1. Sb2STeSe (space group P2/m): TPSSh (remark: doubtful: it includes the strain energy of another functional's geometry) energy of mixing from Sb2STe2 and Sb2SSe2 in the R-3m structure 4.600 meV/atom